## methylated a-SiO2 representing SiOCH, with surface densities of 2.8 nm⁻² for Si-CH3 and 1.4 nm⁻² for OH, reaction [C2H3O2]* + CoCp(CO)2 → [C2H3O2]Co(C5H5)(CO)* + CO (CoCp(CO)2 = dicarbonyl(cyclopentadienyl)cobalt) at a full inhibitor layer of acetic acid (bound by AcOH + OH* → C2H3O2* + H2O; 0.7 per nm²), at a gas pressure of 10 Pa, in a 1.45 nm² simulation cell
transition-state theory on HSE06-D3(BJ)//r2SCAN+rVV10 results
remark: not checked against measurements; its electronic state is in doubt; one patch of a glass that a learned potential made; the slab may have a lower form; with estimated vibrations
log10 of the net rate per site in s⁻¹ at 150 °C, ignoring competing reactions: -15.0
log10 of the net rate per site in s⁻¹ at 250 °C, ignoring competing reactions: -12.3
log10 of the net rate per site in s⁻¹ at 350 °C, ignoring competing reactions: -10.5

## Ru(0001) surface covered by disordered RuO2 with 3.8 OH/nm² (Ru native-oxide model), reaction MoCl5 → MoCl4* + Cl* at a full inhibitor layer of aniline (bound by aniline + OH* → C6H6N* + H2O; 3.8 per nm²), less one molecule per cell,, at a gas pressure of 10 Pa, in a 1.57 nm² simulation cell
transition-state theory on rev-vdW-DF2//r2SCAN+rVV10 results
remark: not checked against measurements; from a constrained structure, not a true saddle; its electronic state is in doubt; one patch of a glass that a learned potential made; the product can fall back, so it assumes a further step that takes 1 s; with estimated vibrations
log10 of the net rate per site in s⁻¹ at 250 °C, ignoring competing reactions: 4.1
log10 of the net rate per site in s⁻¹ at 400 °C, ignoring competing reactions: 3.5
log10 of the net rate per site in s⁻¹ at 550 °C, ignoring competing reactions: 0.3

## OH/H-terminated Si(100)-(2×1) (one of each per dimer, all OH on the same side of the dimer row), reaction O-H* + Ru(tmm)(CO)3 → O-Ru(CO)3(tmm·H)* (Ru(tmm)(CO)3 = tricarbonyl(trimethylenemethane)ruthenium), at a gas pressure of 10 Pa, in a 1.18 nm² simulation cell
transition-state theory on optB88-vdW//r2SCAN+rVV10 results
remark: r2SCAN+rVV10 missed its lab check on sticking probabilities; the product can fall back, so it assumes a further step that takes 1 s
log10 of the net rate per site in s⁻¹ at 150 °C, ignoring competing reactions: -6.5
log10 of the net rate per site in s⁻¹ at 250 °C, ignoring competing reactions: -7.9
log10 of the net rate per site in s⁻¹ at 350 °C, ignoring competing reactions: -8.9
log10 of the net rate per site in s⁻¹ at 450 °C, ignoring competing reactions: -9.5

## bare Ru(0001), reaction HfCl4 → HfCl3* + Cl* at a full inhibitor layer of 1-octanethiol (bound by OctSH → C8H17S* + ½ H2; 5.7 per nm²), 1.57 nm² cell, gas at 10 Pa
transition-state theory on r2SCAN+rVV10 results
remark: not checked against measurements; from a constrained structure, not a true saddle; the final products' energy is unknown; the top may be a constrained point on the way into the layer; with estimated vibrations
log10 of the net rate per site in s⁻¹ at 150 °C, ignoring competing reactions: -34.4
log10 of the net rate per site in s⁻¹ at 250 °C, ignoring competing reactions: -27.9
log10 of the net rate per site in s⁻¹ at 350 °C, ignoring competing reactions: -23.5

## wurtzite CoO(0001) with 5.7 bridging OH per nm² (a model of cobalt's native oxide), reaction O-H* + Hf(NMe2)4 → O-Hf(NMe2)3* + HNMe2 (Hf(NMe2)4 = tetrakis(dimethylamido)hafnium) at a full inhibitor layer of 3-hexyne (bound by hexyne + H* → C6H11*; 2.8 per nm²), less one molecule per cell,, 1.40 nm² cell, gas at 10 Pa
transition-state theory on r2SCAN+rVV10 results
remark: not checked against measurements; from a constrained structure, not a true saddle; the separated products may be too high; the top may be a constrained point on the way into the layer; with estimated vibrations
log10 of the net rate per site in s⁻¹ at 150 °C, ignoring competing reactions: 0.5
log10 of the net rate per site in s⁻¹ at 250 °C, ignoring competing reactions: -0.2
log10 of the net rate per site in s⁻¹ at 350 °C, ignoring competing reactions: -0.7

## amorphous HfO2 with 6.7 OH/nm², reaction Hf(NO3)4 → Hf(NO3)3* + NO3* at a full inhibitor layer of (dimethylamino)trimethylsilane (bound by SiMe3(NMe2) + H* → SiC3H9* + C2H7N; 2.5 per nm²), at a gas pressure of 10 Pa, in a 1.19 nm² simulation cell
transition-state theory on HSE06-D3(BJ)//r2SCAN+rVV10 results
remark: not checked against measurements; from a constrained structure, not a true saddle; one patch of a glass that a learned potential made; the product can fall back, so it assumes a further step that takes 1 s; the top may be a constrained point on the way into the layer; the top of the way in, as none of the reaction's own was located; with estimated vibrations
log10 of the net rate per site in s⁻¹ at 150 °C, ignoring competing reactions: -7.6
log10 of the net rate per site in s⁻¹ at 250 °C, ignoring competing reactions: -9.2
log10 of the net rate per site in s⁻¹ at 350 °C, ignoring competing reactions: -10.3

## clean Cu(111), reaction Hf(OiPr)4 → C12H27HfO4* + H* (by C-H scission; Hf(OiPr)4 = tetraisopropoxohafnium) at a full inhibitor layer of butanethiol (bound by BuSH → C4H9S* + ½ H2; 6.1 per nm²), less one molecule per cell,, at a gas pressure of 10 Pa, in a 1.48 nm² simulation cell
transition-state theory on rev-vdW-DF2//r2SCAN+rVV10 results
remark: not checked against measurements; a surface atom is drawn up, over an unknown barrier; an unconfirmed saddle; assumes that the H is carried off; with estimated vibrations
log10 of the net rate per site in s⁻¹ at 150 °C, ignoring competing reactions: -16.5
log10 of the net rate per site in s⁻¹ at 250 °C, ignoring competing reactions: -14.0
log10 of the net rate per site in s⁻¹ at 350 °C, ignoring competing reactions: -12.3

## hydroxylated h-La2O3(0001) with 10.0 OH nm⁻², reaction O-H* + HfCp(NMe2)3 → O-Hf(NMe2)3* + CpH (HfCp(NMe2)3 = (cyclopentadienyl)tris(dimethylamido)hafnium), at a gas pressure of 10 Pa, in a 1.20 nm² simulation cell
transition-state theory on optB88-vdW//r2SCAN+rVV10 results
remark: r2SCAN+rVV10 missed its lab check on sticking probabilities; a lower path may exist; includes a rearrangement of the surface; other bonds change too; the slab has a lower form; the surface has many forms, and lower ones may exist; with estimated vibrations
log10 of the net rate per site in s⁻¹ at 150 °C, ignoring competing reactions: 2.2
log10 of the net rate per site in s⁻¹ at 250 °C, ignoring competing reactions: 0.7
log10 of the net rate per site in s⁻¹ at 350 °C, ignoring competing reactions: -0.3
log10 of the net rate per site in s⁻¹ at 450 °C, ignoring competing reactions: -1.0

## bare TiN(100), reaction NiCp2 → Ni(C5H5)* + C5H5* (NiCp2 = bis(cyclopentadienyl)nickel) at a full inhibitor layer of aniline (bound by aniline → C6H6N* + ½ H2; 4.5 per nm²), less one molecule per cell,, 1.78 nm² cell, gas at 10 Pa
transition-state theory on r2SCAN+rVV10 results
remark: not checked against measurements; from a constrained structure, not a true saddle; the final products' energy is unknown; with estimated vibrations
log10 of the net rate per site in s⁻¹ at 150 °C, ignoring competing reactions: -36.8
log10 of the net rate per site in s⁻¹ at 250 °C, ignoring competing reactions: -29.7
log10 of the net rate per site in s⁻¹ at 350 °C, ignoring competing reactions: -24.9

## clean Mo(110), reaction MoCl5 → MoCl4* + Cl* at a full inhibitor layer of pinacolborane (bound by HBpin → BC6H12O2* + ½ H2; 2.6 per nm²), at a gas pressure of 10 Pa, in a 1.54 nm² simulation cell
transition-state theory on optB88-vdW//r2SCAN+rVV10 results
remark: not checked against measurements; each molecule is taken to wait as the bound ion; from a constrained structure, not a true saddle; other bonds change too; the adsorbed precursor is ionized, so this holds only at about one per cell; the top may be a constrained point on the way into the layer; with estimated vibrations
log10 of the net rate per site in s⁻¹ at 250 °C, ignoring competing reactions: -6.5
log10 of the net rate per site in s⁻¹ at 400 °C, ignoring competing reactions: -2.3
log10 of the net rate per site in s⁻¹ at 550 °C, ignoring competing reactions: -0.4

## amorphous WO3 with 4.1 OH per nm² (a model of tungsten's native oxide), carrying the product of Mo(C6H6)2 → Mo(C6H6)* + C6H6, reaction Mo(C6H6)* + H2 → MoH(C6H6)* + H* (with that H on an atom that held the fragment), at a gas pressure of 10 Pa, in a 1.46 nm² simulation cell
transition-state theory on HSE06-D3(BJ)//r2SCAN+rVV10 results
remark: not checked against measurements; a higher saddle may lie on the way; a lower path may exist; a spin crossing wasn't calculated; its electronic state is in doubt; one patch of a glass that a learned potential made; the precursor's own reaction is doubtful; the product can fall back, so it assumes a further step that takes 1 s; with estimated vibrations
log10 of the net rate per site in s⁻¹ at 150 °C, ignoring competing reactions: -16.3
log10 of the net rate per site in s⁻¹ at 250 °C, ignoring competing reactions: -15.0
log10 of the net rate per site in s⁻¹ at 350 °C, ignoring competing reactions: -14.0
log10 of the net rate per site in s⁻¹ at 450 °C, ignoring competing reactions: -13.4

## bare Pnma-NiSi(010) (b < a, c), reaction [C4H9S]* + MoCl5 → Cl* + [C4H9S]MoCl4 at a full inhibitor layer of butanethiol (bound by BuSH → C4H9S* + H*; 4.4 per nm²), at a gas pressure of 10 Pa, in a 1.13 nm² simulation cell
transition-state theory on optB88-vdW//r2SCAN+rVV10 results
remark: not checked against measurements; each molecule is taken to wait as the bound ion; from a constrained structure, not a true saddle; other bonds change too; the adsorbed precursor is ionized, so this holds only at about one per cell; the products lie above the transition state; the slab has a lower form; with estimated vibrations
log10 of the net rate per site in s⁻¹ at 250 °C, ignoring competing reactions: -1.0
log10 of the net rate per site in s⁻¹ at 400 °C, ignoring competing reactions: 0.2
log10 of the net rate per site in s⁻¹ at 550 °C, ignoring competing reactions: 0.1